Within r2SCAN, an Au_Pt center (site 1 of 2) in D0c Pt3Al (1/24 substitution) is found to have an energy of substitution of 0.6 eV.

An Au_Co center (site 1 of 2) in RuCo2CuAl4 in No. 123 (1/8 substitution) was studied in r2SCAN, where its energy of substitution equals 0.5 eV.

Zr substituting for Cu in delafossite CuAlO2 in R-3m (1 in 16) was studied in HSE06, where its energy of substitution equals 1.1 eV.

Within PBEsol, Pt substituting for In in chalcopyrite AgInSe2 in I-42d (1 in 8) is found to have an energy of substitution of 2.2 eV.

An As_Sn center in ScSnO2 in No. 166 (1/7 substitution) was studied in HSE06, where its energy of substitution equals 0.8 eV.

A Pd_Nb center in CrB-type NbB (1/14 substitution) was studied in OFR2 (remark: doubtful: it includes the strain energy of another functional's geometry), where its energy of substitution equals 2.5 eV.

Within PBEsol, an In_Au center in Ca2AuCu3Ge4 in No. 115 (1/4 substitution) (remark: doubtful) is found to have an energy of substitution of 0.6 eV.

A S_Se center in Zr3Zn4Se in No. 140 (1/4 substitution) was studied in vdW-DF2 (remark: doubtful: it includes the strain energy of another functional's geometry), where its energy of substitution equals -1.3 eV.

Within r2SCAN, a Sb_Bi center (9-fold site) in Ba7Bi3O2 in No. 139 (1/6 substitution) is found to have an energy of substitution of -0.3 eV.

A K_Cs center in Cs2MoF6 in No. 164 (1/6 substitution) was studied in r2SCAN (remark: doubtful: the cells may differ in a second way, such as a distortion that only some of them made, so their differences needn't come from the stated change), where its energy of substitution equals 0.2 eV.

Within r2SCAN, a Se_Te center (next to 3 Ag and 3 Sb) in Ag4GeSb3Te8 in No. 166 (1/16 substitution) is found to have an energy of substitution of -0.2 eV.

A Nb_Mo center in MoNi5 in No. 216 (1/4 substitution) was studied in PBEsol, where its energy of substitution equals -1.4 eV.

Within PBEsol, a Sb_Bi center in Ag2SnBiTe4 in No. 10 (1/4 substitution) is found to have an energy of substitution of 0.2 eV.

Within MACE-MPA-0 (machine-learned potential), a Sn_Ta center (3-fold site) in Ba5Ta4O15 in No. 164 (1/4 substitution) is found to have an energy of substitution of 6.6 eV.

A Se_S center (site 4 of 5) in ZrMo3S5Te3 in No. 156 (1/20 substitution) was studied in r2SCAN+D3(BJ), where its energy of substitution equals 0.7 eV.

Within PET-OMat-S (machine-learned potential), Pt substituting for Rh (next to 8 Al and 6 Rh) in Rh4CuAl3 in Pmmm (1 in 16) is found to have an energy of substitution of 0.0 eV.